crystal & space group & method & remark & ΔE$_{mix}$ vs. P$\bar{1}$ KC$_4$N$_3$ and P$\bar{1}$ CsC$_4$N$_3$ [meV per atom] \\
\hline
monoclinic CsKC$_8$N$_6$ & Cm & PBEsol & doubtful: the cell and its end members may not have kept one structure & 3.289 \\